First-principles data

With LDA, we obtain for CaGaAlSe₂S₂ (P2₁) a ΔE_mix vs. Cmcm CaGaAlS₄ and Cmcm CaGaAlSe₄ of 4.939 meV/atom and an orientationally averaged effective hole mass (harmonic average) of 1.133 mₑ.